DFT results

When the (10-10) surface of Zr6SnBi2 [P-62m] (6.7 Å film) is calculated with SOGGA, the calculated band gap E_g is 0.00 eV.